First-principles data

compound, space group, case, theory, remark, isotropic hyperfine coupling constant of ¹⁷⁷Hf [MHz], ¹⁷⁷Hf dipolar HFC A_dip (A∥ = A_iso + 2A_dip) [MHz]
monoclinic HfO2, P2_1/c, "nickel substituting for hafnium (Ni_Hf), charge -2, spin 1, about C1 symmetry, nucleus: Hf with 7 O at 1.97 to 2.28 Å, 3.78 Å from the atom with the most spin", PBEsol on HSE06 geometries, hardly checked against measurements for such a metal; the isotropic part lacks core polarization, 9.83, 0.59
HfZrO4, Pc, "interstitial O next to interstitial O, polar orthorhombic phase, Hf and Zr in alternate (001) planes, charge -1, spin 1/2, about C1 symmetry, nucleus: Hf with 7 O at 2.06 to 2.24 Å, 2.06 Å from the atom with the most spin", r2SCAN on HSE06 geometries, this charge is never the stable one; the isotropic part lacks core polarization, -11.5, -0.41